Compound; Case; Theory; Remark; Stable charge state q at E_F = E_V (amorphous In₃GaZn₂O₈) [e]
O-vacancy complex with 2 N in place of 2 neighboring O, near the interface between amorphous HfO₂ and the amorphous In₃GaZn₂O₈ beneath it; 0.1 Å into the a-HfO₂ from interface 1; TASK; "one site in one model; shallow levels aren't counted; involves a charge at which two N have bonded as N2 or its anion; the defect moves or rebonds away from this site; includes a wider rearrangement of the stack"; 6